We ran r2SCAN+U on LaBiO3 [C2/m] and found that its shear modulus is 28 GPa and its E-modulus is 70 GPa.

When Zr3B4C [R-3m, No. 166] is calculated with DFT-r2SCAN, the computed bandgap is 0.00 eV.

When CeCo2P2 [P4/nmm, No. 129] is calculated with DFT-r2SCAN, the V/N is 14.2 Å^3/atom.

We ran DFT-r2SCAN on K2CdZnP2 [Pmmn, No. 59] and found that its computed bandgap is 0.94 eV.

We ran DFT-r2SCAN on Ta6V8Ge3C10As3 [Pm] and found that its formation energy from the elements is -0.54 eV atom⁻¹.

When Mo2Te3 [P2_1/m, No. 11] is calculated with rev-vdW-DF2, the V/N is 25.8 Å^3/atom.

When the (010) surface of Ru5Si4 [Pnma] is calculated with DFT-r2SCAN, the work function Φ is 4.80 eV.

We ran DFT-r2SCAN on Co2VIn [Fm-3m, No. 225] and found that its total magnetic moment per atom is 0.50 Bohr magnetons per atom.